Within PET-MAD-S 1.6 (machine-learned potential), MgCd2AsClI2 in #6 is found to have a heat of formation of -0.93 eV per atom. LaCu2SnGe in #107 was studied in PBEsol, where its lowest zone-center optical phonon frequency (negative if imaginary) equals -25.06 cm⁻¹. TaPtAl in F-43m (-1.2% uniaxial strain along [110]) was studied in mBEEF, where its atomic volume equals 17.7 Å³ per atom. Within WC, TiCrNiAl in F-43m is found to have a magnetization M of 0.35 Bohr magnetons per atom. Mg2PdO4 in #65 was studied in PBEsol, where its bulk modulus B equals 117 GPa. Sc2MoAl2Ga in C2/m (+1.8% shear strain between [010] and [100]) was studied in r2SCAN, where its lowest zone-center optical phonon frequency (negative if imaginary) equals 130.9 cm⁻¹. Within r2SCAN, Mo5RuRhAl in Pmm2 is found to have an electron-phonon coupling parameter of 0.436 and an electron mean free path (EMFP) at room temperature of 4.936 nm. ordered Mg0.5Hg0.5Te0.5Se0.5 in #8 was studied in TASK (remark: doubtful), where its harmonic average of the effective mass of holes over crystal directions equals 0.373 m_0. LiIrSe2 in P-3m1 (on the lattice of LiIrS2) was studied in PBEsol, where its lowest zone-center optical phonon frequency (negative if imaginary) equals 187.6 cm⁻¹. SrRu2P2 in I4/mmm was studied in LDA, where its heat of formation equals -0.98 eV per atom. Within MACE-MPA-0 (machine-learned potential), Ru5Pt3 in Amm2 (remark: without LO-TO splitting) is found to have a top zone-centre optical mode of 221 cm⁻¹. Mg2Cd2Zn2SO5 in #5 was studied in r2SCAN, where its CBM effective mass equals 0.22 m_0. SrPb4SeS4 in Imm2 was studied in r2SCAN+rVV10+SOC, where its E_mix (ref. SrPb4Se5 and SrPb4S5, both Immm) equals -1.386 meV atom⁻¹. ordered Si0.25Ge0.75S in #8 was studied in HSE06+D3(BJ), where its atomic volume equals 22.6 Å³ per atom. TaSc2Ru3 in #123 was studied in r2SCAN, where its lowest zone-center optical phonon frequency (negative if imaginary) equals 85.64 cm⁻¹. Ba2OTe in #129 (sheared by +1.5% between the [001] and [100] axes) was studied in r2SCAN, where its static relative permittivity equals 15.9.